First-principles data

* PbFCl (space group P63/mmc), -1% uniaxial strain along [0001]: GGA-PBEsol (remark: doubtful) CBM effective mass 0.59 m_0
* Si2CO6 (space group C222): GGA-PBEsol unit-cell edge length a 4.900 angstrom, b 8.133 angstrom, unit-cell edge length c 5.261 angstrom, density ρ 2.601 g cm⁻³, mean NN distance 1.482 angstrom
* ordered Mg$_{0.4}$Zn$_{0.6}$S (space group R3m): GGA-PBE calculated smallest valence-to-conduction band gap at the same k-point 2.343 eV
* Cu3AsSe4 (space group I-42m), at 6 GPa: LDA change in cell volume -6.284 %